{"formula": "Ni4CoAl5", "sg": "P4/mmm", "xc": "LDA (VWN)", "remark": "doubtful", "electronic DOS in a window of about ±0.2 eV centered on the Fermi energy [states/eV per atom]": 0.461}
{"formula": "AgI3", "sg": "R-3m, rhombohedral", "xc": "GW (G₀W₀@HSE06)", "computed energy gap [eV]": 1.57}
{"formula": "Xe", "sg": "Fm-3m, cubic", "xc": "HSE06+BSE", "electron–hole binding energy of the lowest direct excitonic state [eV]": 1.526, "energy of the first bright exciton [eV]": 5.857, "n(589 nm) with excitonic effects": 1.597, "lab value": "Xe (solid, Fm-3m): exciton binding energy = 1 eV (Frenkel exciton, gap minus lowest exciton energy), refractive index = 1.49 (40 K)"}
{"formula": "Y3PdIn5", "sg": "P-62m", "case": "-1.5% uniaxial strain along [1-100]", "xc": "HSE06", "cell volume per atom [A^3/atom]": 23.8}